r2SCAN shifted to the HSE06 gap run on silver zirconium phosphate (space group No. 167) finished: onset of direct absorption at 1 per μm = 5.95 eV, calculated onset above band gap = 0.13 eV, onset of direct absorption at 10 per μm = 6.67 eV, direct absorption at 589 nm = 0.00 per μm, efficiency of an ideal solar cell 0.5 μm thick by direct absorption = 0.0 %